[PBE phonon scattering with HSE06-matched bands in an energy-diffusion equation] 1.12-µm-thick Al2Ga2As3Sb layer doped at 1 × 10¹⁵ cm⁻³: electron drift velocity at breakdown = 0.491 10⁷ cm/s
[learned potential, on a structure that it relaxed and DFT didn't] NiPdGe2 [Pmn21], (001) surface: adsorption energy of atomic hydrogen with the structure optimized and evaluated by a machine-learning potential = -0.28 eV, adsorption energy E_ads of CO (structure optimized and energy computed with a machine-learning interatomic potential) = -0.94 eV, ΔE_ads(H) − ΔE_ads(CO) (MLIP energies, MLIP-relaxed geometry) = 0.66 eV